Simulation summary

Compound; Space group; Functional; Result
C10H15ClCuN2O2S; P-1; r2SCAN+rVV10; "mean Bader charge on nitrogen atoms -1.31 e; mean Bader charge on hydrogen atoms 0.11 e; mean Bader charge on copper atoms 1.00 e; mean Bader charge on carbon atoms 0.31 e; mean Bader charge on oxygen atoms -1.23 e; mean Bader charge on sulfur atoms 0.05 e"
strontium titanium iridium oxide (Sr2TiIrO6); C2/m; r2SCAN; "mean Bader charge on strontium atoms 1.64 e; mean Bader charge on titanium atoms 2.29 e; mean Bader charge on iridium atoms 1.81 e; mean Bader charge on oxygen atoms -1.23 e"
sodium lithium antimonide (NaLi2Sb); Fm-3m; r2SCAN; "mean Bader charge on sodium atoms 0.79 e; mean Bader charge on lithium atoms 0.86 e; mean Bader charge on antimony atoms -2.51 e"
vanadium molybdenum oxide (V4Mo2O13); P1; r2SCAN+U; "mean Bader charge on vanadium atoms 2.08 e; mean Bader charge on molybdenum atoms 2.78 e; mean Bader charge on oxygen atoms -1.07 e"
C12H12BIN2O3; P-1; r2SCAN+rVV10; "mean Bader charge on carbon atoms 0.13 e; mean Bader charge on hydrogen atoms 0.24 e; mean Bader charge on boron atoms 2.30 e; mean Bader charge on oxygen atoms -1.39 e; mean Bader charge on nitrogen atoms -1.33 e; mean Bader charge on iodine atoms 0.08 e"
FePd6Au2 intermetallic; C2/m; r2SCAN; "mean Bader charge on iron atoms 0.93 e; mean Bader charge on palladium atoms -0.06 e; mean Bader charge on gold atoms -0.29 e"
FrHCl6; C2/m; r2SCAN+rVV10; "mean Bader charge on francium atoms 0.90 e; mean Bader charge on hydrogen atoms 0.40 e; mean Bader charge on chlorine atoms -0.22 e"
C14H12CdN8S2; P-1; r2SCAN+rVV10; "mean Bader charge on cadmium atoms 1.28 e; mean Bader charge on carbon atoms 0.50 e; mean Bader charge on nitrogen atoms -1.20 e; mean Bader charge on hydrogen atoms 0.09 e; mean Bader charge on sulfur atoms 0.15 e"